alpha-quartz-type GaAsO4 (P3_121) / r2SCAN / density 4.20 g/cm³ / cohesive energy 4.45 eV/atom [experiment: density 4.2 g/cm³ (hexagonal, calculated from X-ray cell)]
⅔ OH + ⅓ F on diamond (111) at +1% strain / PBEsol / grafting energy 1.08 eV per site
Nd4CdS5F4 (P4/nmm) / r2SCAN / energy of formation -2.9 eV per atom
PtBaF6 (R-3) / r2SCAN, with faces that a learned potential relaxed and DFT didn't / formation energy of a 5 nm particle, from slabs that a learned potential relaxed and DFT didn't -2.616 eV per atom
o-P2O5 / r2SCAN / hole self-trapping energy 1.31 eV / depth of the self-trapped hole's level 2.98 eV
NV⁻ in diamond with cap Ge+Ge / r2SCAN / zero-phonon line 1.612 eV / Huang-Rhys factor S 2.19 / Stark dipole along z 2.48 D
(51-1) Ir4Rh6Re surface (C2/m) / PET-MAD, on a structure that it relaxed and DFT didn't / adsorption energy of N by a learned potential, which relaxed the structure -0.97 eV / adsorption energy of O by a learned potential, which relaxed the structure -0.46 eV / adsorption energy of N less that of O by a learned potential, which relaxed the structure -0.51 eV
Al2NpSi (P4/mmm) / r2SCAN / energy of formation -0.3 eV per atom
crystal of WS2 with tantalum doping of 10^20.4 per cm³, thermally annealed at 425 °C following 600 °C growth at anion share 0.3 under hydrogen at 10^−3.5 bar / HSE06 defect energies with mass action (remark: hydrogen from H2 or its compound with the anion, whichever gives it the lower chemical potential) / log10 of the holes per cm³ 19.75 / supersaturation -0.0795 eV
InCsSiF6 (F-43m) / r2SCAN / density 3.95 g/cm³ / energy above competing phases 19 meV/atom / cohesive energy 4.52 eV/atom
Ba2FeCrO8 (P21/m) / r2SCAN / net moment 0.0 μB per atom
Ni2SrGe2 (I4/mmm) / r2SCAN+rVV10 / energy of formation -0.5 eV per atom
MgCa26O27 (Fm-3m) / r2SCAN+rVV10 / net moment 0.0 μB per atom
Pt2LuSr (Pm-3m) / r2SCAN / energy of formation -1.1 eV per atom
Zr3Cu5Al3 (P3m1) / r2SCAN / volume 16 Å³ per atom
Hf4NaSiSb2 (I4/mcm) / r2SCAN / density 10.27 g/cm³ / energy above competing phases 92 meV/atom / cohesive energy 5.11 eV/atom / states at Fermi level 0.60 per eV per atom